Simulation summary

r2SCAN+rVV10 gives Ge3Te2Se [Pmmn] a bulk modulus of elasticity of 40.9 GPa.
r2SCAN gives Y2CoSn4 intermetallic [Amm2] a bulk modulus of elasticity of 69.5 GPa.
r2SCAN+rVV10 gives MgGa2Te2Se2 [C2] a bulk modulus of elasticity of 36.3 GPa.
r2SCAN gives PbFCl-type CaHCl a bulk modulus of elasticity of 41.0 GPa.
r2SCAN predicts that MgZr2Nb intermetallic [P4/mmm] has a bulk modulus of elasticity of 75.1 GPa.
r2SCAN gives AgIn(SO4)2 [C2/m] a bulk modulus of elasticity of 30.8 GPa.
r2SCAN gives the strontium zirconium titanium oxide Sr4ZrTi3O12 [P4/mmm] a bulk modulus of elasticity of 180 GPa.
r2SCAN+rVV10 gives Lu(OH)2Br [P2_1/m] a bulk modulus of elasticity of 53.4 GPa.